cubic Cs₂SrCdCl₆ (Fm3̄m), neutral Srᵢ, calculated in a cell of 30 atoms | vdW-DF2 (remark: doubtful: a missing or small moment may come from starting with too little spin, or none) | net spin moment of the cell 0.000 μB | largest spin moment on one atom 0.000 μB
cubic V₂WFe (Fm3̄m) | r2SCAN+rVV10 | density of states within about 0.2 eV of the Fermi level 0.387 states/eV per atom | mean Fermi velocity 2.903 10⁵ m/s
tetragonal Ta₆Mo (I4/mmm) | EAM (force field) | volume 17.6 Å³ per atom
cubic Rh₂NiAl(110) surface (Fm3̄m), 4.2 Å thick film | DFT-LDA (remark: doubtful: it includes the strain energy of another functional's geometry) | surface energy 2.53 J/m²
monoclinic Zr₂TiTe₆ (C2/m), 2D sheet, layer number N = 1 | HSE06+D3(BJ) | theoretical band gap 0.00 eV
tetragonal ZnAl₂Te₄ (P4̄2m), In_Zn, sublattice concentration 1/4 | r2SCAN meta-GGA | lattice constant a 5.973 Å | lattice constant c 6.221 Å | mean distance from the doped site to its 4 nearest neighbours 2.948 Å | change in volume per atom 2.936 %
cubic NaRhF₆ (Fm3̄m) | DFT (PBEsol) | volume 18.0 Å³ per atom
monoclinic Cu₄Hg₂Ge₂Te₃S₅ (Pm) | r2SCAN meta-GGA | density 6.049 g/cm³ | mean distance to the nearest neighbour 2.383 Å | lattice constant a 6.674 Å | lattice constant b 8.113 Å | lattice constant c 6.812 Å | β of the conventional cell 90.02 °
cubic IrSn₂ (Fm3̄m), Ti_Sn, sublattice concentration 1/16 | rev-vdW-DF2 (remark: doubtful: it includes the strain energy of another functional's geometry) | substitution energy -1.15 eV
NiSb2 (Pa-3), (001) surface, 9.3 Å film | r2SCAN meta-GGA | surface energy 0.55 J/m²
monoclinic Zr₆C₅O(010) surface (C2/m), 14.8 Å thick film | DFT (PBEsol) | density of states within about 0.2 eV of the Fermi level 0.380 states/eV per atom
PrAsTe (Pnma), (010) surface, 4.1 Å film | DFT (PBEsol) | largest spin moment on one atom 1.992 μB